Simulation summary

Calculations on Pd3Si2 (R-3m) (-2.4% biaxial strain in the (0001) plane) with r2SCAN meta-GGA yield a density of electronic states g(E) within roughly 0.2 eV on either side of the Fermi level of 0.424 states/eV per atom and a mean in-plane stress (negative in compression) of -6.604 GPa.

With TPSS, we obtain for ordered Sn0.25Ge0.75 (P-4m2) a density of electronic states g(E) within roughly 0.2 eV on either side of the Fermi level of 0.063 states/eV per atom.

Calculations on TiWCu (I4mm) (on the lattice of TiWAl) with HSE06 hybrid DFT yield a density of electronic states g(E) within roughly 0.2 eV on either side of the Fermi level of 0.768 states/eV per atom and a mean magnitude of the group velocity on the Fermi surface of 3.414 10⁵ m/s.

With vdW-DF-cx, we obtain for Ta2Ru3IrAl2 (P4mm) a density of electronic states g(E) within roughly 0.2 eV on either side of the Fermi level of 0.511 states/eV per atom.

Calculations on ScTiMn4 (F-43m) with DFT-LDA yield a density of electronic states g(E) within roughly 0.2 eV on either side of the Fermi level of 1.525 states/eV per atom and a highest spin moment of any atom of 0.000 μ_B.

With HSE06 hybrid DFT, we obtain for Ca2AuZn6 (P-3m1) (remark: doubtful) a density of electronic states g(E) within roughly 0.2 eV on either side of the Fermi level of 0.353 states/eV per atom.

Calculations on NbRuRhGa (F-43m) with HISS yield a density of electronic states g(E) within roughly 0.2 eV on either side of the Fermi level of 0.856 states/eV per atom, a mean magnitude of the group velocity on the Fermi surface of 2.750 10⁵ m/s, an elastic stiffness constant C11 of -56.57 GPa, an elastic stiffness constant C12 of 410.9 GPa and an elastic stiffness constant C44 of 108.9 GPa.

Calculations on V4ZnC2Sb (P-6m2) with HISS+SOC yield a density of electronic states g(E) within roughly 0.2 eV on either side of the Fermi level of 0.522 states/eV per atom.

With r2SCAN+SOC, we obtain for ZnAu2Al (P63/mmc) (in the MgAu2Al lattice) a density of electronic states g(E) within roughly 0.2 eV on either side of the Fermi level of 0.192 states/eV per atom.

With r2SCAN+SOC, we obtain for YAu5 (P6/mmm) (in the YZn5 lattice) a density of electronic states g(E) within roughly 0.2 eV on either side of the Fermi level of 0.514 states/eV per atom.

Calculations on LiBC (P-6m2) with r2SCAN meta-GGA yield a density of electronic states g(E) within roughly 0.2 eV on either side of the Fermi level of 0.037 states/eV per atom.

Calculations on Ti3Te5Se (R3) with rev-vdW-DF2 yield a density of electronic states g(E) within roughly 0.2 eV on either side of the Fermi level of 0.530 states/eV per atom.

Calculations on FeCoB2 (Imm2) with HISS (remark: doubtful: a missing or small moment may come from starting with too little spin, or none) yield a density of electronic states g(E) within roughly 0.2 eV on either side of the Fermi level of 0.131 states/eV per atom.

With DFT (PBEsol), we obtain for Ta4ZnC2P (P-6m2) a density of electronic states g(E) within roughly 0.2 eV on either side of the Fermi level of 0.326 states/eV per atom, a Hill shear modulus of 134.0 GPa, a Hill Young's modulus E_H of 331.6 GPa, an elastic stiffness constant C11 of 381.6 GPa, an elastic stiffness constant C12 of 109.4 GPa and an elastic stiffness constant C13 of 146.7 GPa.

With HSE06 hybrid DFT, we obtain for ordered MoGe0.5Si1.5 (P4mm) a density of electronic states g(E) within roughly 0.2 eV on either side of the Fermi level of 0.047 states/eV per atom, a Hill shear modulus of 193.8 GPa, a Hill Young's modulus E_H of 448.2 GPa, a ν_VRH of 0.156, a polycrystalline longitudinal sound velocity of 8.196 km/s and a polycrystalline transverse sound velocity of 5.231 km/s.

With r2SCAN+SOC, we obtain for Mn3Ir (Pm-3m) (remark: doubtful: the cells may be in different spin or electronic states, so their differences needn't come from the stated change) a density of electronic states g(E) within roughly 0.2 eV on either side of the Fermi level of 1.077 states/eV per atom, a highest spin moment of any atom of 1.347 μ_B and a magnitude of the largest atomic orbital magnetic moment of 0.052 μ_B. When Mn3Ir (L12 (AuCu3 type), Pm-3m) is measured, the ordered moment is 2.6 μB (for Mn).

Calculations on Mg2ZnCu2O5 (Imm2) (on the lattice of Mg2ZnCd2O5) with DFT (PBEsol) yield a density of electronic states g(E) within roughly 0.2 eV on either side of the Fermi level of 0.584 states/eV per atom, a degree of spin polarisation around E_F of -88.18 % and a highest spin moment of any atom of 0.582 μ_B.

Calculations on antiperovskite tetramanganese nitride (under 6 GPa) with HSE06 hybrid DFT yield a density of electronic states g(E) within roughly 0.2 eV on either side of the Fermi level of 0.518 states/eV per atom, a degree of spin polarisation around E_F of -81.76 % and a highest spin moment of any atom of 4.184 μ_B. Measurements on Mn4N (antiperovskite, Pm-3m) at ambient pressure find an ordered moment of 3.53 μB (powder, for Mn, 300 K, corner site Mn(I), neutron diffraction).

Calculations on Sr2Zn2In2Cd3Ga (C2) with DFT (PBEsol) yield a density of electronic states g(E) within roughly 0.2 eV on either side of the Fermi level of 0.433 states/eV per atom.

Calculations on Y2ZrIr3 (P-3m1) with BLYP yield a density of electronic states g(E) within roughly 0.2 eV on either side of the Fermi level of 0.611 states/eV per atom.

With r2SCAN+rVV10, we obtain for Sc3S2 (R-3m) ([11-20]–[0001] shear strain: +2.25%) a density of electronic states g(E) within roughly 0.2 eV on either side of the Fermi level of 0.849 states/eV per atom.

With DFT-LDA, we obtain for RbAgGaF6 (C2) (remark: doubtful: the average over energy may be far from the value at the Fermi level itself, and can even change the other way) a density of electronic states g(E) within roughly 0.2 eV on either side of the Fermi level of 0.877 states/eV per atom.

With HSE06 hybrid DFT, we obtain for CaAg2La (Fm-3m) (in the CaMg2La lattice) a density of electronic states g(E) within roughly 0.2 eV on either side of the Fermi level of 0.722 states/eV per atom and a mean magnitude of the group velocity on the Fermi surface of 5.325 10⁵ m/s.

Calculations on YHfIrZn (F-43m) with r2SCAN meta-GGA yield a density of electronic states g(E) within roughly 0.2 eV on either side of the Fermi level of 0.500 states/eV per atom, a mean magnitude of the group velocity on the Fermi surface of 3.995 10⁵ m/s, a Drude plasma energy ħω_p averaged over directions of 3.492 eV and a direction-averaged ρλ of 17.32 10⁻¹⁶ Ω m².

With HSE06 hybrid DFT, we obtain for Heusler MgSnNi2 a density of electronic states g(E) within roughly 0.2 eV on either side of the Fermi level of 0.340 states/eV per atom and a mean magnitude of the group velocity on the Fermi surface of 9.491 10⁵ m/s.

With r2SCAN meta-GGA, we obtain for TiWRu6 (P4/mmm) a density of electronic states g(E) within roughly 0.2 eV on either side of the Fermi level of 1.111 states/eV per atom.

With vdW-DF-C09, we obtain for LaCu4Ag2 (I4/mmm) a density of electronic states g(E) within roughly 0.2 eV on either side of the Fermi level of 0.601 states/eV per atom.

Calculations on Cu2Sn (P-3m1) with PBEsol+D3 yield a density of electronic states g(E) within roughly 0.2 eV on either side of the Fermi level of 0.320 states/eV per atom.

With MS1, we obtain for BaRh2O6 (P-31m) (remark: doubtful: the average over energy may be far from the value at the Fermi level itself, and can even change the other way) a density of electronic states g(E) within roughly 0.2 eV on either side of the Fermi level of 0.337 states/eV per atom.

Calculations on La3Ge (Pm-3m) with DFT-LDA yield a density of electronic states g(E) within roughly 0.2 eV on either side of the Fermi level of 1.199 states/eV per atom, a Hill shear modulus of 29.09 GPa, a Hill Young's modulus E_H of 74.40 GPa, an elastic stiffness constant C11 of 83.13 GPa, an elastic stiffness constant C12 of 42.63 GPa and an elastic stiffness constant C44 of 37.08 GPa.

With DFT (PBEsol), we obtain for Cu2HgSnSe2Te2 (Fmm2) (under uniaxial strain of -1% in the [010] direction) a density of electronic states g(E) within roughly 0.2 eV on either side of the Fermi level of 0.104 states/eV per atom, a strain-induced change in total energy of 0.416 meV atom⁻¹ and an axial stress under uniaxial loading (tensile positive) of -0.524 GPa.

Calculations on Ba2ZrTaO6 (P4/mmm) with rMS-RPBEl yield a density of electronic states g(E) within roughly 0.2 eV on either side of the Fermi level of 0.218 states/eV per atom.